When the oxygen–sulfur complex (O$_\text{i}$–S$_\text{Ge}$) in diamond-cubic Ge (expt. lattice, q = +2, sym. Cs) is calculated with PBEsol, the ⟨d(O–Ge)⟩ (defect O, 2 neighbors, 64-site cell, 1 k-point) is 1.778 angstrom and the ⟨d(S–Ge)⟩ (defect S, 2 neighbors, 64-site cell, 1 k-point) is 2.412 angstrom.